Simulation summary

r2SCAN+rVV10 predicts that a free-standing (110) film of 16 cation layers cut from polar orthorhombic (Pca21) HfO2 (polar axis c, bare) (remark: not checked against measurements; the k-mesh can miss a band edge) has an ionisation energy I (mean of top and bottom faces) of 5.84 eV, an electron affinity E_vac − EC (avg. of both sides) of 1.60 eV and a calculated band gap (counting any surface states) of 4.2 eV.
r2SCAN+rVV10 predicts that an isolated slab with 8 metal-atom layers built from bulk ferroelectric Pca21 ZrO2 in the (011) orientation (38 Å² surface cell with 1 × (3 O removed, 2 N substituted in) on each side, polar along [001]) (remark: the same calculation in HSE06 missed its lab check; it may have no barrier to the lower form; only metastable; the k-mesh can miss a band edge) has a bulk-based ionization potential (IP) of the positive polar face of 5.75 eV and a depth of the bulk valence band maximum below the vacuum level of the negative polar face of 6.69 eV.
one-shot HSE06 on r2SCAN+rVV10 orbitals and geometries predicts that an isolated slab with 5 metal-atom layers built from bulk ferroelectric Pca21 Hf0.5Zr0.5O2 in the (111) orientation (polarization along c, alternating Hf and Zr planes, 1 Cl⁻ adsorbed on the positive surface and as many H⁺ on the negative surface per 45 Å² cell) (remark: this method missed its lab check; sensitive to the arrangement of H; the k-mesh can miss a band edge) has a bulk-based ionization potential (IP) of the positive polar face of 8.62 eV and a depth of the bulk valence band maximum below the vacuum level of the negative polar face of 7.18 eV.